Computed values

Calculations on Cu2SiTe2Se (Cmc21) with r²SCAN yield an ε∞ (r2SCAN) of 12.52.
Calculations on AgMgGaSe3 (Cm) with r²SCAN yield an ε∞ (r2SCAN) of 6.30.
Calculations on Zn4TeSe3 (P-43m) with r²SCAN yield an ε∞ (r2SCAN) of 6.81.
With r²SCAN, we obtain for Li2CuSb (F-43m) an ε∞ (r2SCAN) of 14.66.
With r²SCAN, we obtain for beta-NaGaO2 an ε∞ (r2SCAN) of 2.90.
With r²SCAN, we obtain for ordered Hg0.25Cd0.75Te (I-42m) an ε∞ (r2SCAN) of 8.69.
Calculations on Cu2ZnSiTeS3 (Cm) with r²SCAN yield an ε∞ (r2SCAN) of 7.73.
Calculations on CaTi2SnO6 (Amm2) with r²SCAN yield an ε∞ (r2SCAN) of 5.16.
With r²SCAN, we obtain for ordered CaSe0.75S0.25 (R3m) an ε∞ (r2SCAN) of 3.61.
Calculations on RbCO2N5 (Cc) with r²SCAN yield an ε∞ (r2SCAN) of 2.51.
With r²SCAN, we obtain for RbAgO (I4/mmm) an ε∞ (r2SCAN) of 3.55.
Calculations on dimorphite (As4S3) with r²SCAN yield an ε∞ (r2SCAN) of 5.57.
With r²SCAN, we obtain for pseudocubic Si3P4 (P-43m) an ε∞ (r2SCAN) of 11.55.
Calculations on Na3HfNbSi3O12 (Cc) with r²SCAN yield an ε∞ (r2SCAN) of 3.08.
With r²SCAN, we obtain for Ca3GaAs3 (Pnma) an ε∞ (r2SCAN) of 9.45.
With r²SCAN, we obtain for AgZnInTe3 (Cm) an ε∞ (r2SCAN) of 9.14.
With r²SCAN, we obtain for In2MoO6 (P42/mnm) an ε∞ (r2SCAN) of 5.75.
With r²SCAN, we obtain for BaLa2O4 (Pnma) an ε∞ (r2SCAN) of 4.22.
Calculations on Heusler Fe2TiSi with r²SCAN yield an ε∞ (r2SCAN) of 25.41.
With r²SCAN, we obtain for P4Se5 (P21) an ε∞ (r2SCAN) of 6.55.
With r²SCAN, we obtain for ordered CdTe0.8S0.2 (P3m1) an ε∞ (r2SCAN) of 7.08.
Calculations on CaSi6N8 (Imm2) with r²SCAN yield an ε∞ (r2SCAN) of 4.26.
With r²SCAN, we obtain for Mg2Cd2Te3Se (P-4m2) an ε∞ (r2SCAN) of 5.97.
Calculations on Ag2InAlSe4 (I-4) with r²SCAN yield an ε∞ (r2SCAN) of 6.98.